InBiO₂S (P4mm, No. 99); r²SCAN (remark: without LO-TO splitting); top zone-centre optical mode 531 1/cm
Nb₂Co₃O₈ (P1̄, No. 2); r²SCAN; theoretical density 5.727 g/cc; mean nearest-neighbour distance 1.934 Å; unit-cell edge length a 5.074 Å; length of lattice vector b 5.672 Å; lattice parameter c 5.909 Å; avg. NN distance at the Co site (4 neighbors) 2.046 Å